Task: estimate the r2SCAN meta-GGA result for S diffusion along the (11-22)[1-100] symmetric tilt grain boundary in hcp Ru (remark: this method missed its lab check).
Answer: total activation energy for diffusion along [11̄00] 2.77 eV, total activation energy for diffusion along [112̄3̄] 2.12 eV, activation energy difference relative to bulk diffusion, along the easiest direction -0.88 eV and Qgb,min − Q_bulk + E_seg -1.76 eV

Q: What does RPBE give for diffusion of oxygen atoms along the Σ9 coincidence-site-lattice symmetric tilt boundary (114)[11̄0] in fcc copper (remark: the same calculation in r2SCAN missed its lab check)?
A: The total activation energy for diffusion along [11̄0] is 0.37 eV, the total activation energy for diffusion along [221̄] is 0.90 eV, the activation energy difference relative to bulk diffusion, along the easiest direction is -0.10 eV and the Qgb,min − Q_bulk + E_seg is -0.66 eV.